Calculated properties

transition-state theory on HSE06-D3(BJ)//r2SCAN+rVV10 run on OH-terminated amorphous HfO₂ (6.7 OH nm⁻²), reaction O-H* + HfCl4 → O-HfCl3* + HCl at a full inhibitor layer of butanethiol (bound by BuSH + OH* → C4H9S* + H2O; 3.3 per nm²), less one molecule per cell,, 1.19 nm² cell, gas at 10 Pa (remark: not checked against measurements; one patch of a glass that a learned potential made; the separated products may be too high; with estimated vibrations) finished: Arrhenius activation energy of the gaseous product's desorption step, 250 °C = 0.51 eV, log10 k in s⁻¹ for the product desorption step at 250 °C = 9.4
transition-state theory on ωB97M-V//r2SCAN+rVV10 run on OH-terminated amorphous SiO₂ (4.1 OH nm⁻²), reaction OH* + FC6H4NH2 → C6H5FN* + H2O, 1.45 nm² cell, gas at 10 Pa (remark: not checked against measurements; one patch of a glass that a learned potential made; the slab has a lower form) finished: Arrhenius activation energy of the gaseous product's desorption step, 250 °C = 0.39 eV, log10 k in s⁻¹ for the product desorption step at 250 °C = 12.2